Calculated properties

| formula | symmetry | case | method | remark | maximum zone-center phonon frequency (no LO-TO splitting) [cm^-1] |
|---|---|---|---|---|---|
| Nb3IrNi3Si5 | R3m | - | MACE-MPA-0 (machine-learned potential) | without LO-TO splitting | 297 |
| monoclinic ordered AlTa0.5Nb0.5O4 | P2 | - | MACE-MPA-0+D3(BJ) (machine-learned potential) | without LO-TO splitting | 812 |
| orthorhombic Nb3InN | Cmcm | - | HSE06 hybrid DFT | without LO-TO splitting | 588 |
| cubic MgAuSb | F-43m | +2% biaxial (001) strain at constant perpendicular cell length | r2SCAN meta-GGA | without LO-TO splitting | 181 |
| orthorhombic BaPdSn2 | Pnma | - | PET-MAD-S 1.6 (machine-learned potential) | without LO-TO splitting | 166 |
| hexagonal MoRuSi | P-6m2 | - | GGA-PBEsol | without LO-TO splitting | 403 |
| Pt2Zn | Fd-3m | - | PET-OMAD-S (machine-learned potential) | without LO-TO splitting | 294 |
| tetragonal Sr2PbO4 | I4/mmm | - | BEEF-vdW | without LO-TO splitting | 582 |
| COTe | R3m | - | HSE06+D3 | without LO-TO splitting | 2035 |
| Sr2GaSe4 | P21/c | - | GGA-PBEsol | without LO-TO splitting | 281 |
| Na2GeN2 | C2/m | - | PET-OMat-S+D3(BJ) (machine-learned potential) | without LO-TO splitting | 948 |
| trigonal Rh3Zn2As | P-3m1 | - | PET-OMAD-S (machine-learned potential) | without LO-TO splitting | 231 |
| trigonal In4P | P-3m1 | - | PET-MAD-S 1.6 (machine-learned potential) | without LO-TO splitting | 190 |
| cubic VCoSi | F-43m | - | GGA-PBEsol | without LO-TO splitting | 374 |
| monoclinic InPd2SnBi | C2/m | - | GGA-PBEsol | without LO-TO splitting | 190 |
| rhombohedral Ti5C3P2 | R-3m | - | PET-OMAD-S (machine-learned potential) | without LO-TO splitting | 637 |